* 3C-SiC (F-43m), interstitial Si, net spin 1 μB at charge +3 and 2 μB at charge +2: DD-r2SCAN (remark: the spin is unsure; depends on the cell's size; from an extrapolated curve; such barriers missed their lab check, and real ones can be far lower) electron capture barrier Eb (classical, CCD, initial charge state q = +3) 0.58 eV
* copper dialuminide (I4/mcm, #140), isolated 1.12 nm thick (101) slab, 18 atomic layers, both faces Al-terminated and cut 0.34 Å above the next Cu layer, with 4.3 F atoms/nm² adsorbed in an ordered layer on the top face, 300 K, current along [010]: r2SCAN (remark: not checked against measurements) ballistic conductance divided by width (Gb/W) 7.02 G₀/nm, ballistic conductance per unit area 0.484 ×10¹⁵ S/m², specific ballistic conductance (G/A) divided by its bulk value 0.521, electrical conductivity normalized to the bulk value for the same constant relaxation time 0.316
* amorphous Ga2O3, O atom (bonded to 3 Ga; 2.46 Å from the defect) at an O vacancy holding two H (charge 0; as two H on metals; the missing O was bonded to 3 Ga; nearest metals Ga at 1.6 Å, Ga at 2.0 Å, Ga at 2.1 Å, Ga at 3.0 Å and Ga at 3.6 Å): r2SCAN (remark: such values missed their lab check; a learned potential made the glass) electric quadrupole coupling constant C_Q of the O-17 nucleus 5.56 MHz, quadrupole asymmetry parameter η 0.06
* hafnium zirconate (Pc, #7), Mn substituting for Hf (Mn(Hf)), polar orthorhombic phase, Hf and Zr in alternate (001) planes, charge +1, spin 2, about C1 symmetry, nucleus: O with 1 Mn at 1.88 Å, 1 Hf at 2.14 Å and 2 Zr at 2.15 to 2.33 Å, 1.88 Å from the atom with the most spin: HSE06 (remark: a state with opposed spins is lower; the ground state is unsure) oxygen-17 hyperfine interaction tensor eigenvalue closest to zero -0.76 MHz, intermediate-magnitude principal value of the ¹⁷O hyperfine tensor -2.50 MHz, oxygen-17 hyperfine interaction tensor eigenvalue farthest from zero 7.65 MHz, core spin-polarisation contribution to A_iso(¹⁷O) -1.60 MHz
* aminated m-HfO2(001) with 3.8 bridging NH2/nm² and 3.8 bridging OH/nm², reacted H2O (split into OH (on Hf) and H (on N)), coverage 0.95 per nm²: r2SCAN on r2SCAN+rVV10 geometries (remark: the surface is metastable, as it has a lower form; other products may be lower) ΔE_vac relative to the adsorbate-free surface -0.44 eV
* GeO2/Ge(110) interface, O atom (bonded to 2 Ge at 1.73 to 1.79 Å with an angle of 134°; 3.4 Å from the defect's centre; 0.6 Å into the amorphous GeO2 from the interface) at a Ge dangling bond (backed by three Ge) (charge -1; 0.5 Å into the Ge from the interface) in a stack: HSE06 ΔSCF (remark: atoms' shifts narrowly missed their lab check; one small model of the interface) ΔBE (O 1s, same atom, with defect minus without) -0.43 eV
* In-Ga-O in the amorphous phase (In:Ga at. ratio 1:5), O atom (bonded to 3 Ga; 4.00 Å from the defect) at an O vacancy (charge 0; the missing O was bonded to 1 In and 2 Ga; nearest metals Ga at 1.6 Å, Ga at 2.1 Å, In at 2.2 Å, Ga at 3.0 Å and Ga at 3.3 Å): r2SCAN (remark: not checked against measurements; a learned potential made the glass; with the core hole its sign may differ) initial-state chemical shift of the O 1s binding energy from its mean in the defect-free film 0.37 eV, initial-state contribution to the O 1s binding energy shift, referenced to the same atom with no defect present 0.13 eV
* InGaZnO4 (R3m) with Re on 11.1% of the In sites (1.4×10²¹ cm⁻³), crystal with Ga and Zn in separate layers, periodic array of neutral dopants, at the undoped r2SCAN lattice, no spin-orbit coupling: HSE06 on r2SCAN geometries (remark: not checked against measurements) mean position of the minority-spin Re d resonance in the conduction band with respect to the valence band top 4.77 eV, E − EV at the bottom of the minority-spin Re d conduction-band level 4.67 eV, top of the minority-spin Re d-derived conduction-band states, measured from the valence band maximum 4.83 eV, occupancy of the minority-spin Re d resonance in the conduction band 0.0 %, Re-projected weight of the minority-spin Re d level within the conduction band 73 %
* precursor complex for the gas-phase Ta(CH3)3Cl2 + SiF2 → Ta(SiClF2)(CH3)3Cl insertion, singlet: ωB97X-D3(BJ) Ta-Cl internuclear distance for the bond broken in going from reactants to products 2.39 angstrom, Mayer bond index of the Ta-Cl bond that the reaction cleaves 0.90, Ta-Si internuclear distance for the bond formed in going from reactants to products 3.83 angstrom, MBO of the Ta–Si bond that forms in the reaction 0.03, Si-Cl internuclear distance for the bond formed in going from reactants to products 2.79 angstrom, MBO of the Si–Cl bond that forms in the reaction 0.23
* B4 zinc monoxide, Ag–Li defect pair (Ag(Zn)–Li(i)), charge +1, spin 1/2, about Cs symmetry, nucleus: Ag with 4 O at 2.03 to 2.38 Å and 1 Li at 2.60 Å, part of the defect and with the most spin: HSE06 (remark: transition-metal guests' couplings missed their lab check; the orbital term is left out, and may be large) principal ¹⁰⁷Ag hyperfine coupling constant of smallest magnitude -30.7 MHz, ¹⁰⁷Ag A-tensor principal component (second largest in magnitude) -43.4 MHz, ¹⁰⁷Ag HFC tensor eigenvalue with the largest absolute value -122 MHz, A_iso,cp(¹⁰⁷Ag) 13.9 MHz
* zirconium disilicide (Cmcm, #63), S bound to the Zr vacancy, S next to 2 Si and 5 Zr, host Si displaced off the lattice sites: r2SCAN minimum S-Si distance 2.44 angstrom, minimum S-Zr distance 2.67 angstrom, S offset from the closest perfect-lattice Si position (a vacancy) 0.11 angstrom, shortest S–V_Zr distance 2.9 angstrom
* solid In(C7H13N2)(Me)2 (C7H13N2 has SMILES CN=C(C)C=C(C)[N-]C), molecular crystal, space group P21212, hypothetical packing copied from the Al analogue: r2SCAN-D4//rev-vdW-DF2 (remark: the same calculation in rev-vdW-DF2 missed its lab check on differences between like compounds; melting and decomposition are ignored; this method overstates metal-organics' vapor pressures, on average over tenfold; the real compound may be bridged, and far less volatile; a very soft mode may overstate the entropy and pressure) log₁₀[p_vap(25 °C)/Pa] 0.9